Computed values

ZnVO(AsO4) in Pnma; DFT-r2SCAN; formation enthalpy: -1.86 eV/atom
BiSn₂Au₈ in C2/m, No. 12; DFT-r2SCAN; L* value: 88; redness (a*): 1; yellowness (b*): 4; metric chroma C*_ab: 4
Y2Cu2Zn in P4/mbm; DFT-r2SCAN; principal EFG component V_zz at the Zn site: 3.82 ×10²¹ V/m²; (V_xx − V_yy)/V_zz at the Zn site: 0.00; abs(C_Q) for Zn: 11.3 MHz; highest zero-field quadrupole resonance frequency of the Zn nuclei: 3.38 MHz
NpNaS₂ in I4₁/amd, No. 141; r2SCAN shifted to the HSE06 gap; ordinary refractive index at 589 nm: 2.13; index of refraction for c-polarized light (589 nm): 2.89
In₂Ca₅Sb in I4/mcm, No. 140; DFT-r2SCAN; D(E_F) with spin-orbit interaction: 0.71 per eV per atom
Ga₂Pt₉Ta in P4/mmm, No. 123; DFT-r2SCAN; abs(C_Q) for Ga: 2.28 MHz; highest zero-field quadrupole resonance frequency of the Ga nuclei: 1.14 MHz
Mn₂AsPO₇ in Cm, No. 8; r2SCAN+U; formation enthalpy: -2.10 eV/atom
LiMgPdSn-type CoFeVSi; DFT-r2SCAN; real permittivity ε′ at 633 nm: 39; optical dielectric constant (imaginary part, 633 nm): 28
Sn₂InCa in P4/mmm, No. 123; DFT-r2SCAN; unscreened free-electron (Drude) plasma energy: 7.52 eV; smallest principal Drude plasma energy ħω_p: 6.85 eV; position of the lowest plasmon resonance: 12.46 eV; −Re(ε)/Im(ε) at a wavelength of 633 nm: 1.2; solar absorptance of an opaque sample: 19 %; VLT (10 nm film): 21 %
Ce8TiS17 in C2/m; DFT-r2SCAN; minimum titanium–sulfur bond distance d_min: 2.37 angstrom; minimum cerium–sulfur bond distance d_min: 2.77 angstrom
ErCo3B2 in P6/mmm; DFT-r2SCAN; minimum cobalt–boron bond distance d_min: 2.06 angstrom; minimum erbium–boron bond distance d_min: 2.89 angstrom
MnEuOS in P6₃mc, No. 186; DFT-r2SCAN; minimum manganese–oxygen bond distance d_min: 1.93 angstrom; minimum europium–oxygen bond distance d_min: 2.38 angstrom; minimum manganese–sulfur bond distance d_min: 2.42 angstrom
Li2AgBrCl2 in Cmc21; r2SCAN shifted to the HSE06 gap; absorption threshold for vertical transitions at α = 1 μm⁻¹: 4.71 eV; computed absorption onset energy minus bandgap: 0.30 eV; absorption threshold for vertical transitions at α = 10 μm⁻¹: 5.46 eV; coefficient of direct absorption for 589 nm light: 0.00 per μm; theoretical maximum power conversion efficiency of a 0.5 μm thick solar cell from direct absorption: 0.0 %
ZnFr₂S₂ in Ibam, No. 72; DFT-HSE06; computed smallest direct gap: 3.30 eV; computed SOC-corrected band gap: 3.16 eV; computed smallest direct gap including spin–orbit coupling (SOC): 3.23 eV
Sn₂OF₂ in P2₁/m, No. 11; r2SCAN+rVV10; avg. Bader vol. (Sn): 22.9 Å^3; avg. Bader vol. (O): 13.5 Å^3; avg. Bader vol. (F): 14.0 Å^3
Zn₂Au₅Ag in Pbam, No. 55; DFT-r2SCAN; real permittivity ε′ at 633 nm: -12; optical dielectric constant (imaginary part, 633 nm): 5.0
K2MnF6 in P63mc; r2SCAN+U; effective mass of electrons in the (001) plane: 6.2 m₀
Al₂Y₃Si₄ in C2/m, No. 12; DFT-r2SCAN; avg. Bader vol. (Y): 16.1 Å^3; avg. Bader vol. (Al): 11.8 Å^3; avg. Bader vol. (Si): 26.4 Å^3
AgCs₄Sb₂Cl₁₂ in R3̄m, No. 166; r2SCAN+rVV10; formation enthalpy: -1.65 eV/atom
Rb2W2O3(O2)4·3H2O in P-1; DFT-r2SCAN; formation enthalpy: -1.36 eV/atom
AgO₄F in C2/m, No. 12; r2SCAN+rVV10; Ag 4d PDOS per atom integrated over occupied states: 9.7; band center ε_4d − E_VBM of occupied Ag states: -2.00 eV; O 2p PDOS per atom integrated over occupied states: 3.8; band center ε_2p − E_VBM of occupied O states: -6.07 eV; F 2p PDOS per atom integrated over occupied states: 5.7; band center ε_2p − E_VBM of occupied F states: -3.47 eV
C4H10K2O12P4Zn2 in P-1; r2SCAN + SOC; SOC-induced valence-band spin splitting: 0.00 meV; valence-band linear Rashba/Dresselhaus spin-splitting coefficient: 0.00 eV Å; SOC-induced conduction-band spin splitting: 0.00 meV; spin-splitting coefficient α for conduction electrons: 0.00 eV Å
LaScCu2As4 in P4mm; DFT-r2SCAN; absorptive part of the interband relative permittivity at 3 eV: 15; absorptive part of the interband relative permittivity at 5 eV: 8.6
Y₆SbTe₃Se₂ in C2/m, No. 12; r2SCAN+rVV10; Y 4d PDOS per atom integrated over occupied states: 2.2; Sb 5s PDOS per atom integrated over occupied states: 1.5; E_F-referenced center of mass of the occupied Sb 5s partial DOS: -10.24 eV; Sb 5p PDOS per atom integrated over occupied states: 3.9; E_F-referenced center of mass of the occupied Sb 5p partial DOS: -3.23 eV; Te 5s PDOS per atom integrated over occupied states: 1.6